HSE06 predicts that O on C's site in 4H-SiC [P63mc] (in its lowest form at each charge) (remark: not checked against measurements) has a transition level above valence band (+2/+1) of 2.07 eV, a pressure coefficient of the transition level's height above the valence band (+2/+1) of 17 meV/GPa and a pressure coefficient of the transition level's depth below the conduction band (+2/+1) of -14 meV/GPa.
CCSD(T)//ωB97X-D3(BJ) predicts that the gas-phase dissociative electron attachment e⁻ + AlH3(py) → AlH2(py)⁻ + H (py: pyridine) (remark: not checked against measurements; a ground state's spin is unsure) has a thermochemical threshold energy at 0 K of 2.79 eV.
HSE06 ΔSCF on r²SCAN geometries predicts that a Zn atom (neighbours O at 2.04, 2.05, 2.05, 2.07 and 2.23 Å; nearest metal In at 3.20 Å) in amorphous In-Ga-Zn oxide (In:Ga:Zn = 5:1:3) (defect-free, quenched sample 2) (remark: not checked against measurements; a learned potential made the glass) has a core-level Zn 2p binding-energy shift (relative to its element's mean in the defect-free film) of -0.27 eV.
r²SCAN+rVV10 gives the etch step *NH + HF(g) → F (on 1 Si) + *NH-H (HF splitting its H-F bond; once the site has reacted with 1 HF) on bare β-Si3N4(0001) (1.50 nm² cell) (remark: the surface is metastable, as it has a lower form) a zero-point correction to the adsorption energy before reaction of 0.06 eV and a zero-point correction to the reaction energy (from the separated reactants to the product) of 0.18 eV.
r2SCAN gives an As• defect bonded to one each of Al, Ga and In near the Al2O3/In0.5Ga0.5As(001) (As-terminated) interface (1.1 Å into the In0.5Ga0.5As from interface 1, the upper As-terminated (001) face of In0.5Ga0.5As against Al2O3, total charge 0, reaction: As• + H2 → As-H + H) (remark: one path at one site in one model; the released atom ends up bonded, not free; not checked against measurements) a forward barrier of 0.68 eV, a reverse barrier of 1.00 eV and a reaction energy (final less initial state) of -0.31 eV.
ωB97M-V without VV10//ωB97X-D3(BJ) predicts that gaseous SiCl2(OEt) (name: dichloro(ethoxo)silicon) (remark: not checked against measurements) has a mean static electronic polarizability of 12.6 Å³.
r²SCAN-D4//PBE0-D3(BJ) gives the gas-phase reaction S(NEt2)2 → SH(NEt2) + EtN=CHMe (remark: not checked against measurements) an activation enthalpy at 298 K (one step) of 169.4 kJ/mol.
PBEsol gives the band of the antisymmetric Hf-Cl stretch of Cl bonded to Hf (the lower in wavenumber of 2 such; one mode per cell) at the reacting site after the step Hf-O-H* + HfCl4 → Hf-O-HfCl3* + HCl (earlier: HfCl4 binds at O-H and loses Cl as HCl, then H2O replaces the grafted group's Cl with OH, releasing HCl (three times)) on Q³ α-cristobalite SiO2(101) surface (4.9 SiOH nm⁻²) (supercell cross-section 1.6 nm²) (remark: not checked against measurements; the product may have lower forms; less sure, as it couples to atoms that were held; rough, from few k-points) an infrared intensity (per cell, summed over both in-plane directions) of 46 km/mol.
rev-vdW-DF2 predicts that the elementary step MoF5* + * → MoF4* + F* on tetragonal MoSi2(112) with Si termination (remark: this method missed its lab check; further bonds break past the saddle) has an activation barrier from the adsorbed reactant of 0.16 eV and an energy of the transition state relative to the gas-phase reactant of -2.59 eV.
HSE06 gives O-site vacancy in amorphous quaternary In–Ga–Zn–O, In:Ga:Zn = 1:2:1 (mean over 4 sampled sites, local environment of O: 2 Ga + 1 Zn) (remark: a learned potential made the glass; not checked against measurements; the RPA puts such levels lower in energy) a transition level below conduction band (+2/0) of 0.38 eV, a transition level below conduction band (+2/0, after any downhill hop at each charge) of 0.07 eV and a transition level below conduction band (+2/0, with both charges kept at one site) of 0.38 eV.
ωB97M(2)//PBE0-D3(BJ) predicts that the gas-phase reaction BiH2(OSiMe3) → BiH + SiMe3(OH) (remark: not checked against measurements; spin-orbit coupling is treated only roughly) has a reaction enthalpy at 298 K of 12.9 kJ/mol.
ωB97M-V//ωB97X-D3(BJ) predicts that the gas-phase dissociative electron attachment e⁻ + IrO2Br → IrO2⁻ + Br (remark: not checked against measurements) has a thermochemical threshold energy at 0 K of -0.71 eV.
ωB97M-V//ωB97X-D3(BJ) gives gaseous PdO2 (name: palladium dioxide) (remark: a ground state's spin is unsure; spin-contaminated; not a one-electron transition, so may not be a spectrum's first strong band) a change in the anion's energy on relaxing from the neutral's geometry of 0.00 eV.
HSE06 (partly with r²SCAN force constants) + T-matrix and Boltzmann transport predicts that iron substituting for gallium in β-Ga2O3 (octahedral Ga site, neutral charge state with 5 unpaired electrons, defect concentration 1×10²⁰ cm⁻³) (remark: the same calculation in r2SCAN missed its lab check; leaves out scattering by the defect's spin or reorientation; the change in the bonds probably reaches beyond the atoms calculated; the longest shear waves are probably too slow) has a mean phonon-defect scattering rate from the force-constant change alone (1 THz) of 0.011 ns⁻¹.
r²SCAN with semicore states gives an O atom (bonded to 1 In, 1 Ga and 2 Zn at 1.90 to 2.38 Å) in amorphous In-Ga-Zn-O (In:Ga:Zn = 2:1:3) (pristine structure from quench run 2) (remark: such values missed their lab check; a learned potential made the glass) a quadrupole coupling C_Q of ¹⁷O of -2.93 MHz.
harmonic transition-state theory on RPBE//rev-vdW-DF2 gives dissociation of adsorbed Pt(CH2) into Pt* and CH2* on Pt(111) a log10 of the forward rate constant in s⁻¹ (200 °C) of 4.2, a log10 of the forward rate constant in s⁻¹ (300 °C) of 5.7, a log10 of the forward rate constant in s⁻¹ (400 °C) of 6.8 and a log10 of the backward rate constant in s⁻¹ (300 °C, per site at unit coverages) of 8.8.